r2SCAN+rVV10 run on ZrSiO₄ (amorphous), reaction Si-O + H2O → Si-OH + H-O of one molecule with one Si-O bond, at one 1.67 Å bond picked as typical, with the attacked Si bonded to 4 O, and the leaving O to 1 Si and 2 Zr at angles of 126° and 129° to the bond, with the molecule beside it, before it reacts (remark: a learned potential made the glass; other bonds change too) finished: Si(attacked)–O(leaving) distance = 1.63 Å, interatomic distance from the attacked Si center to the O of the reacting molecule = 3.22 Å, d(O_molecule–H_transferred) = 1.00 Å, separation between the departing oxygen and the hydrogen being transferred = 4.15 Å
HSE06 (relaxed in HSE06) + transition-state theory with r2SCAN prefactors run on an O vacancy in amorphous In-Ga-Zn oxide (In:Ga:Zn = 5:1:6), 162-atom sample no. 5 (remark: a learned potential made the glass; not checked against measurements) finished: log10(D [cm²/s]) (q = +2, T = 100 °C) = -15.5, log10(D [cm²/s]) (q = +2, T = 200 °C) = -12.4, log10(D [cm²/s]) (q = +2, T = 300 °C) = -10.5, log10(D [cm²/s]) (q = +2, T = 400 °C) = -9.1
r2SCAN + harmonic transition-state theory run on missing O atom near the interface of amorphous HfO₂ with amorphous In₃GaZn₂O₈, 2.9 Å into the amorphous In3GaZn2O8 from interface 1, total charge 0, reaction: the O vacancy + H2 → 2 H on its cations (remark: one path at one site in one model; only H's modes are counted; no tunnelling; not checked against measurements) finished: reverse H/D kinetic isotope effect at 125 °C = 2.0, reverse H/D kinetic isotope effect at 400 °C = 1.6
rev-vdW-DF2 run on surface reaction NH₃_ads → NH₂_ads + H_ads on Ru(10-15) with 5.9 × 10¹⁴ cm⁻² of preadsorbed C₂H₅, 1.35 nm² of surface per periodic cell (remark: this method missed its lab check on clean surfaces' barriers; the layer has a lower arrangement that the search missed; the layer rearranges into a higher form than its reference, and a lower one may exist; the search may have missed a lower arrangement of the layer) finished: forward activation barrier from the adsorbed reactant = 0.89 eV, coverage-induced shift of the transition-state energy from its clean-surface value, both relative to the gas phase = 0.62 eV
PBEsol on r2SCAN geometries run on additional ruthenium atom in the amorphous Hf₂Si₂O₅N₂ matrix, charge q = -1, EF − E_VBM = Eg/2, mean of the per-cell minimum-energy sites (remark: not checked against measurements; a learned potential made the glass) finished: solution energy relative to bulk Ru = 3.48 eV, solution energy relative to a free Ru atom = -4.29 eV
optB88-vdW//r2SCAN+rVV10 run on a-Si₃N₄ with 4.3 NH₂/nm² and 4.3 NH/nm², MoCl5 adsorbed on a full inhibitor layer of acetylacetone (enol) (bound by Hacac + NH2* → C5H7O2* + NH3; 3.4 per nm²), cell footprint 1.16 nm² (remark: not checked against measurements; one patch of a glass that a learned potential made; the slab has a lower form) finished: adsorption energy for molecular (undissociated) adsorption, negative if favorable = -1.54 eV
r2SCAN run on amorphous InGaZnO4 (cooled at 3 K/ps), O atom (bonded to 2 Ga and 1 Zn; 3.15 Å from the defect) at an O vacancy (charge +2; the missing O was bonded to 1 In, 1 Ga and 1 Zn; nearest metals Zn at 2.3 Å, Zn at 2.8 Å, Ga at 3.0 Å, Ga at 3.0 Å and In at 3.2 Å) (remark: such values missed their lab check; a learned potential made the glass) finished: electric quadrupole coupling constant C_Q of the O-17 nucleus = -4.80 MHz, asymmetry parameter η of the electric field gradient tensor = 0.60
optB88-vdW//rev-vdW-DF2 run on dissociation of CH₂CCC* into CH₂C* and C2* on the Ni/Si-terminated NiSi(111) surface precovered with 13.0 Si atoms per nm², 1.16 nm² of surface per periodic cell (remark: the same calculation in rev-vdW-DF2 missed its lab check on clean surfaces' barriers; the clean surface was searched harder than the layer) finished: coverage-induced shift of the transition-state energy from its clean-surface value, both relative to the gas phase = 0.54 eV
r2SCAN+rVV10//rev-vdW-DF2 run on elementary step *Al(CH₃CH(CH₂)CH₃)2F → *Al(CH₃CH(CH₂)CH₃)2 + *F over the Al-terminated Al₃Ta (110) facet (remark: the same calculation in rev-vdW-DF2 missed its lab check; the top lies below the separated reactants or products) finished: forward activation barrier from the adsorbed reactant = 0.81 eV, TS energy vs. gas-phase reactant = -1.35 eV
RPBE on rescaled r2SCAN geometries run on CoSi (P213), free-standing 0.65 nm diameter [100] nanowire, 14 atoms per repeat, as Co7Si7 (remark: this method missed its lab check on elements' work functions; partly reconstructed from the ideal cut) finished: work function Φ = 4.55 eV
r2SCAN+rVV10 run on RuCpEt(CO)2 adsorbed on amorphous SiO2 with 4.1 OH per nm², molecular adsorption, coverage 0.69 nm⁻² (remark: one small patch, and a learned potential made the glass; the surface is metastable, as it has a lower form) finished: adsorbate net charge from Bader analysis = 0.02 e, change in vacuum level on adsorption = -0.36 eV
PBE0-D3(BJ)//ωB97X-D3(BJ) run on ionizing electron–LaCl₃(PH₃) collision in the gas phase that yields the LaCl₃ cation, a neutral PH₃ fragment and 2 free electrons (remark: not checked against measurements) finished: 0 K thermochemical limit for the reaction = 10.64 eV
r2SCAN + SOC + Boltzmann transport with a constant mean free path run on orthorhombic GeLuRu (Pnma), DFT-r2SCAN optimised structure, b0 < a0 < c0 (remark: not checked against measurements) finished: three-axis-averaged transverse orbital Δρ/ρ(0) at Bℓ = 100 T nm (ℓ the mean free path) = 2.0 %, three-axis-averaged transverse orbital Δρ/ρ(0) at Bℓ = 1000 T nm (ℓ the mean free path) = 51 %, three-axis-averaged longitudinal orbital magnetoresistance at Bλ = 100 T·nm = 0.69 %, three-axis-averaged longitudinal orbital magnetoresistance at Bλ = 1000 T·nm = 16 %
r2SCAN (VASP) run on GaAs (F-43m), Zn on Ga's site at the intrinsic stacking fault on (111), charge -1 (remark: not checked against measurements; uncertain by about 0.005 eV from the potential step across the fault) finished: dopant segregation energy at the site closest to the fault plane, taken from the side of the polar fault with the lower dopant energy, negative values meaning segregation is favored = 0.014 eV, dopant segregation energy at the most favorable site near the fault, taken from the side of the polar fault with the lower dopant energy, negative values meaning segregation is favored = 0.002 eV
PBEsol ΔSCF on r2SCAN+rVV10 geometries run on Si(100)-(2×1) with two H atoms per dimer, one at each end, F atom (in C4F5; bonded to C; F-C 1.36 Å) of reacted hexafluorobutadiene (split into C4F5 (on Si) and F (on Si)), adsorbed at a surface density of 0.85 × 10¹⁴ per cm² (remark: its lab check passed, but had no case like this; other products may be lower) finished: fluorine 1s ionisation energy referred to the adsorbate-free surface's vacuum level after calibration against a single measured line = 691.74 eV
r2SCAN run on one Bi interstitial in FSG (SiOF) with 7% F, charge state q = 0, arithmetic mean over cells (remark: not checked against measurements; the glass is a bond-switching model; charge or spin leaves the guest in some cells) finished: barrier to diffuse 10 Å from its lowest-energy site = 2.01 eV